formula  case  theory  result
manganese–selenium neutral-atom pair in isolation  lowest of the calculated electronic states  scalar-relativistic r2SCAN  energy of the highest occupied orbital at an internuclear distance of 1.2 Å -4.76 eV; energy of the highest occupied orbital at an internuclear distance of 1.3 Å -4.75 eV; energy of the highest occupied orbital at an internuclear distance of 1.4 Å -4.81 eV; energy of the highest occupied orbital at an internuclear distance of 1.5 Å -4.89 eV; energy of the highest occupied orbital at an internuclear distance of 1.6 Å -5.00 eV; energy of the highest occupied orbital at an internuclear distance of 1.8 Å -5.19 eV
an isolated pair of neutral Ga and Bi atoms  lowest electronic state found  scalar-relativistic r2SCAN  energy of the highest occupied orbital at an internuclear distance of 2.4 Å -4.74 eV
an isolated pair of neutral Si and Tc atoms  lowest electronic state found  scalar-relativistic r2SCAN  energy of the highest occupied orbital at an internuclear distance of 1.8 Å -4.61 eV; energy of the highest occupied orbital at an internuclear distance of 2 Å -4.87 eV
hydrogen–lead neutral-atom pair in isolation  lowest of the calculated electronic states  scalar-relativistic r2SCAN  energy of the highest occupied orbital at an internuclear distance of 1.3 Å -4.20 eV; energy of the highest occupied orbital at an internuclear distance of 1.4 Å -4.16 eV; energy of the highest occupied orbital at an internuclear distance of 1.5 Å -4.14 eV
selenium–molybdenum neutral-atom pair in isolation  lowest of the calculated electronic states  scalar-relativistic r2SCAN  energy of the highest occupied orbital at an internuclear distance of 2.2 Å -4.42 eV
nitrogen–strontium neutral-atom pair in isolation  lowest of the calculated electronic states  scalar-relativistic r2SCAN  energy of the highest occupied orbital at an internuclear distance of 1.6 Å -3.69 eV; energy of the highest occupied orbital at an internuclear distance of 1.8 Å -3.32 eV; energy of the highest occupied orbital at an internuclear distance of 2 Å -2.74 eV
fluorine–hafnium neutral-atom pair in isolation  lowest of the calculated electronic states  scalar-relativistic r2SCAN  energy of the highest occupied orbital at an internuclear distance of 1.1 Å -3.55 eV; energy of the highest occupied orbital at an internuclear distance of 1.2 Å -3.33 eV; energy of the highest occupied orbital at an internuclear distance of 1.3 Å -3.31 eV; energy of the highest occupied orbital at an internuclear distance of 1.4 Å -3.40 eV; energy of the highest occupied orbital at an internuclear distance of 1.5 Å -3.56 eV; energy of the highest occupied orbital at an internuclear distance of 1.6 Å -3.75 eV
fluorine–thallium neutral-atom pair in isolation  lowest of the calculated electronic states  scalar-relativistic r2SCAN  energy of the highest occupied orbital at an internuclear distance of 0.25 Å -2.57 eV; energy of the highest occupied orbital at an internuclear distance of 0.3 Å -2.32 eV; energy of the highest occupied orbital at an internuclear distance of 0.35 Å -2.64 eV; energy of the highest occupied orbital at an internuclear distance of 0.4 Å -3.65 eV; energy of the highest occupied orbital at an internuclear distance of 0.45 Å -3.86 eV; energy of the highest occupied orbital at an internuclear distance of 0.5 Å -4.52 eV
potassium–lanthanum neutral-atom pair in isolation  lowest of the calculated electronic states  scalar-relativistic r2SCAN  energy of the highest occupied orbital at an internuclear distance of 1.2 Å -3.34 eV; energy of the highest occupied orbital at an internuclear distance of 1.3 Å -3.12 eV; energy of the highest occupied orbital at an internuclear distance of 1.4 Å -2.81 eV; energy of the highest occupied orbital at an internuclear distance of 1.5 Å -2.58 eV; energy of the highest occupied orbital at an internuclear distance of 1.6 Å -2.70 eV; energy of the highest occupied orbital at an internuclear distance of 1.8 Å -2.59 eV
beryllium–rhenium neutral-atom pair in isolation  lowest of the calculated electronic states  scalar-relativistic r2SCAN  energy of the highest occupied orbital at an internuclear distance of 0.45 Å -4.85 eV; energy of the highest occupied orbital at an internuclear distance of 0.5 Å -4.42 eV; energy of the highest occupied orbital at an internuclear distance of 0.6 Å -3.90 eV; energy of the highest occupied orbital at an internuclear distance of 0.7 Å -3.65 eV; energy of the highest occupied orbital at an internuclear distance of 0.8 Å -3.55 eV; energy of the highest occupied orbital at an internuclear distance of 0.9 Å -3.53 eV
an isolated pair of neutral H and Se atoms  lowest electronic state found  scalar-relativistic r2SCAN  energy of the highest occupied orbital at an internuclear distance of 0.05 Å -7.61 eV; energy of the highest occupied orbital at an internuclear distance of 0.07 Å -7.58 eV; energy of the highest occupied orbital at an internuclear distance of 0.1 Å -7.55 eV; energy of the highest occupied orbital at an internuclear distance of 0.125 Å -7.50 eV; energy of the highest occupied orbital at an internuclear distance of 0.15 Å -7.44 eV; energy of the highest occupied orbital at an internuclear distance of 0.2 Å -7.35 eV
an isolated pair of neutral Y and Ru atoms  lowest electronic state found  scalar-relativistic r2SCAN  energy of the highest occupied orbital at an internuclear distance of 0.3 Å -2.63 eV; energy of the highest occupied orbital at an internuclear distance of 0.35 Å -2.67 eV; energy of the highest occupied orbital at an internuclear distance of 0.4 Å -2.36 eV; energy of the highest occupied orbital at an internuclear distance of 0.45 Å -2.47 eV; energy of the highest occupied orbital at an internuclear distance of 0.5 Å -3.05 eV; energy of the highest occupied orbital at an internuclear distance of 0.6 Å -2.46 eV
germanium–lutetium neutral-atom pair in isolation  lowest of the calculated electronic states  scalar-relativistic r2SCAN  energy of the highest occupied orbital at an internuclear distance of 1.4 Å -4.07 eV; energy of the highest occupied orbital at an internuclear distance of 1.5 Å -4.12 eV; energy of the highest occupied orbital at an internuclear distance of 1.6 Å -4.19 eV; energy of the highest occupied orbital at an internuclear distance of 1.8 Å -4.41 eV; energy of the highest occupied orbital at an internuclear distance of 2 Å -4.03 eV; energy of the highest occupied orbital at an internuclear distance of 2.2 Å -4.14 eV
an isolated pair of neutral Ge and Y atoms  lowest electronic state found  scalar-relativistic r2SCAN  energy of the highest occupied orbital at an internuclear distance of 0.7 Å -3.45 eV; energy of the highest occupied orbital at an internuclear distance of 0.8 Å -4.08 eV; energy of the highest occupied orbital at an internuclear distance of 0.9 Å -3.86 eV; energy of the highest occupied orbital at an internuclear distance of 1 Å -3.42 eV; energy of the highest occupied orbital at an internuclear distance of 1.1 Å -3.01 eV; energy of the highest occupied orbital at an internuclear distance of 1.2 Å -2.66 eV
an isolated pair of neutral Mn and Pt atoms  lowest electronic state found  scalar-relativistic r2SCAN  energy of the highest occupied orbital at an internuclear distance of 0.7 Å -4.52 eV; energy of the highest occupied orbital at an internuclear distance of 0.8 Å -4.07 eV; energy of the highest occupied orbital at an internuclear distance of 0.9 Å -4.17 eV; energy of the highest occupied orbital at an internuclear distance of 1 Å -4.29 eV; energy of the highest occupied orbital at an internuclear distance of 1.1 Å -4.17 eV; energy of the highest occupied orbital at an internuclear distance of 1.2 Å -3.02 eV
an isolated pair of neutral Si and V atoms  lowest electronic state found  scalar-relativistic r2SCAN  energy of the highest occupied orbital at an internuclear distance of 0.15 Å -6.60 eV; energy of the highest occupied orbital at an internuclear distance of 0.2 Å -5.72 eV; energy of the highest occupied orbital at an internuclear distance of 0.25 Å -5.48 eV; energy of the highest occupied orbital at an internuclear distance of 0.3 Å -3.85 eV; energy of the highest occupied orbital at an internuclear distance of 0.35 Å -3.69 eV; energy of the highest occupied orbital at an internuclear distance of 0.4 Å -3.36 eV
sodium–argon neutral-atom pair in isolation  lowest of the calculated electronic states  scalar-relativistic r2SCAN  energy of the highest occupied orbital at an internuclear distance of 1.5 Å -2.72 eV; energy of the highest occupied orbital at an internuclear distance of 1.6 Å -2.69 eV; energy of the highest occupied orbital at an internuclear distance of 1.8 Å -2.66 eV; energy of the highest occupied orbital at an internuclear distance of 2 Å -2.66 eV; energy of the highest occupied orbital at an internuclear distance of 2.2 Å -2.69 eV; energy of the highest occupied orbital at an internuclear distance of 2.4 Å -2.73 eV
yttrium–bismuth neutral-atom pair in isolation  lowest of the calculated electronic states  scalar-relativistic r2SCAN  energy of the highest occupied orbital at an internuclear distance of 1.4 Å -3.79 eV; energy of the highest occupied orbital at an internuclear distance of 1.5 Å -3.80 eV; energy of the highest occupied orbital at an internuclear distance of 1.6 Å -3.41 eV; energy of the highest occupied orbital at an internuclear distance of 1.8 Å -3.91 eV; energy of the highest occupied orbital at an internuclear distance of 2 Å -4.06 eV; energy of the highest occupied orbital at an internuclear distance of 2.2 Å -4.15 eV
rubidium–antimony neutral-atom pair in isolation  lowest of the calculated electronic states  scalar-relativistic r2SCAN  energy of the highest occupied orbital at an internuclear distance of 0.3 Å -4.03 eV; energy of the highest occupied orbital at an internuclear distance of 0.35 Å -3.58 eV; energy of the highest occupied orbital at an internuclear distance of 0.4 Å -2.70 eV; energy of the highest occupied orbital at an internuclear distance of 0.45 Å -4.05 eV; energy of the highest occupied orbital at an internuclear distance of 0.5 Å -3.50 eV; energy of the highest occupied orbital at an internuclear distance of 0.6 Å -4.32 eV
nickel–bismuth neutral-atom pair in isolation  lowest of the calculated electronic states  scalar-relativistic r2SCAN  energy of the highest occupied orbital at an internuclear distance of 1.4 Å -5.09 eV; energy of the highest occupied orbital at an internuclear distance of 1.5 Å -4.83 eV; energy of the highest occupied orbital at an internuclear distance of 1.6 Å -4.63 eV; energy of the highest occupied orbital at an internuclear distance of 1.8 Å -4.48 eV; energy of the highest occupied orbital at an internuclear distance of 2 Å -4.49 eV; energy of the highest occupied orbital at an internuclear distance of 2.2 Å -5.02 eV
gold–lead neutral-atom pair in isolation  lowest of the calculated electronic states  scalar-relativistic r2SCAN  energy of the highest occupied orbital at an internuclear distance of 1.6 Å -4.44 eV; energy of the highest occupied orbital at an internuclear distance of 1.8 Å -4.15 eV; energy of the highest occupied orbital at an internuclear distance of 2 Å -4.04 eV; energy of the highest occupied orbital at an internuclear distance of 2.2 Å -4.04 eV; energy of the highest occupied orbital at an internuclear distance of 2.4 Å -4.10 eV
an isolated pair of neutral N and Cd atoms  lowest electronic state found  scalar-relativistic r2SCAN  energy of the highest occupied orbital at an internuclear distance of 1 Å -5.79 eV; energy of the highest occupied orbital at an internuclear distance of 1.1 Å -5.91 eV; energy of the highest occupied orbital at an internuclear distance of 1.2 Å -5.94 eV; energy of the highest occupied orbital at an internuclear distance of 1.3 Å -5.85 eV; energy of the highest occupied orbital at an internuclear distance of 1.4 Å -5.67 eV; energy of the highest occupied orbital at an internuclear distance of 1.5 Å -5.45 eV
beryllium–xenon neutral-atom pair in isolation  lowest of the calculated electronic states  scalar-relativistic r2SCAN  energy of the highest occupied orbital at an internuclear distance of 0.125 Å -2.17 eV; energy of the highest occupied orbital at an internuclear distance of 0.15 Å -2.38 eV; energy of the highest occupied orbital at an internuclear distance of 0.2 Å -1.13 eV; energy of the highest occupied orbital at an internuclear distance of 0.25 Å -1.43 eV; energy of the highest occupied orbital at an internuclear distance of 0.3 Å -1.31 eV; energy of the highest occupied orbital at an internuclear distance of 0.35 Å -2.50 eV
rhodium–antimony neutral-atom pair in isolation  lowest of the calculated electronic states  scalar-relativistic r2SCAN  energy of the highest occupied orbital at an internuclear distance of 0.35 Å -3.63 eV; energy of the highest occupied orbital at an internuclear distance of 0.4 Å -4.83 eV; energy of the highest occupied orbital at an internuclear distance of 0.45 Å -4.15 eV; energy of the highest occupied orbital at an internuclear distance of 0.5 Å -4.52 eV; energy of the highest occupied orbital at an internuclear distance of 0.6 Å -4.94 eV; energy of the highest occupied orbital at an internuclear distance of 0.7 Å -3.10 eV
an isolated pair of neutral Co and Y atoms  lowest electronic state found  scalar-relativistic r2SCAN  energy of the highest occupied orbital at an internuclear distance of 0.25 Å -4.33 eV; energy of the highest occupied orbital at an internuclear distance of 0.3 Å -4.96 eV; energy of the highest occupied orbital at an internuclear distance of 0.35 Å -5.67 eV; energy of the highest occupied orbital at an internuclear distance of 0.4 Å -4.89 eV; energy of the highest occupied orbital at an internuclear distance of 0.45 Å -3.82 eV; energy of the highest occupied orbital at an internuclear distance of 0.5 Å -4.00 eV
isolated neutral In–In diatomic system  lowest of the calculated electronic states  scalar-relativistic r2SCAN  energy of the highest occupied orbital at an internuclear distance of 1.4 Å -5.53 eV; energy of the highest occupied orbital at an internuclear distance of 1.5 Å -5.58 eV; energy of the highest occupied orbital at an internuclear distance of 1.6 Å -5.37 eV; energy of the highest occupied orbital at an internuclear distance of 1.8 Å -5.03 eV; energy of the highest occupied orbital at an internuclear distance of 2 Å -4.76 eV; energy of the highest occupied orbital at an internuclear distance of 2.2 Å -4.51 eV
iridium–platinum neutral-atom pair in isolation  lowest of the calculated electronic states  scalar-relativistic r2SCAN  energy of the highest occupied orbital at an internuclear distance of 1.6 Å -4.36 eV; energy of the highest occupied orbital at an internuclear distance of 1.8 Å -4.81 eV; energy of the highest occupied orbital at an internuclear distance of 2 Å -4.56 eV; energy of the highest occupied orbital at an internuclear distance of 2.2 Å -4.94 eV
scandium–silver neutral-atom pair in isolation  lowest of the calculated electronic states  scalar-relativistic r2SCAN  energy of the highest occupied orbital at an internuclear distance of 0.25 Å -4.06 eV; energy of the highest occupied orbital at an internuclear distance of 0.3 Å -6.93 eV; energy of the highest occupied orbital at an internuclear distance of 0.35 Å -6.26 eV; energy of the highest occupied orbital at an internuclear distance of 0.4 Å -4.24 eV; energy of the highest occupied orbital at an internuclear distance of 0.45 Å -1.79 eV; energy of the highest occupied orbital at an internuclear distance of 0.5 Å -2.56 eV
isolated neutral As–As diatomic system  lowest of the calculated electronic states  scalar-relativistic r2SCAN  energy of the highest occupied orbital at an internuclear distance of 0.25 Å -2.47 eV; energy of the highest occupied orbital at an internuclear distance of 0.3 Å -2.52 eV; energy of the highest occupied orbital at an internuclear distance of 0.35 Å -3.51 eV; energy of the highest occupied orbital at an internuclear distance of 0.4 Å -5.50 eV; energy of the highest occupied orbital at an internuclear distance of 0.45 Å -3.87 eV; energy of the highest occupied orbital at an internuclear distance of 0.5 Å -3.20 eV
niobium–xenon neutral-atom pair in isolation  lowest of the calculated electronic states  scalar-relativistic r2SCAN  energy of the highest occupied orbital at an internuclear distance of 1.4 Å -4.44 eV; energy of the highest occupied orbital at an internuclear distance of 1.5 Å -4.04 eV; energy of the highest occupied orbital at an internuclear distance of 1.6 Å -3.80 eV; energy of the highest occupied orbital at an internuclear distance of 1.8 Å -3.57 eV; energy of the highest occupied orbital at an internuclear distance of 2 Å -3.49 eV; energy of the highest occupied orbital at an internuclear distance of 2.2 Å -3.29 eV
an isolated pair of neutral La and Lu atoms  lowest electronic state found  scalar-relativistic r2SCAN  energy of the highest occupied orbital at an internuclear distance of 1.5 Å -3.41 eV; energy of the highest occupied orbital at an internuclear distance of 1.6 Å -2.99 eV; energy of the highest occupied orbital at an internuclear distance of 1.8 Å -2.53 eV; energy of the highest occupied orbital at an internuclear distance of 2 Å -2.55 eV; energy of the highest occupied orbital at an internuclear distance of 2.2 Å -2.74 eV; energy of the highest occupied orbital at an internuclear distance of 2.4 Å -2.86 eV
beryllium–copper neutral-atom pair in isolation  lowest of the calculated electronic states  scalar-relativistic r2SCAN  energy of the highest occupied orbital at an internuclear distance of 0.8 Å -3.79 eV; energy of the highest occupied orbital at an internuclear distance of 0.9 Å -3.82 eV; energy of the highest occupied orbital at an internuclear distance of 1 Å -3.90 eV; energy of the highest occupied orbital at an internuclear distance of 1.1 Å -3.98 eV; energy of the highest occupied orbital at an internuclear distance of 1.2 Å -4.04 eV; energy of the highest occupied orbital at an internuclear distance of 1.3 Å -4.10 eV